Calculated properties

Task: estimate the DFT (r2SCAN) result for α-Bi2O3 [P21/c].
Answer: average surface energy γ_avg of the Wulff particle 0.37 J m⁻², fraction of the Wulff shape covered by the predominant {hkl} family 28 %, flatness of the crystal's equilibrium form 1.18, degree of elongation of the equilibrium particle shape 1.29, sphericity (Wulff construction) 0.89 and ΔE_f (5 nm particle) -1.232 eV/atom

Q: What does r2SCAN+rVV10 give for YI (yttrium monoiodide) [P4/nmm]?
A: The E_f is -1.1 eV/atom.

Task: estimate the DFT-PBEsol result for BaB4N5H [Pnma].
Answer: E_f -1.2 eV/atom

Experimentally, TiO2 (rutile, P42/mnm) has a mean surface energy of 2.2 J/m² (calorimetry).
Task: estimate the DFT (r2SCAN) result for the (110) face of ramsdellite titanium(IV) oxide.
Answer: surface energy 0.7 J m⁻²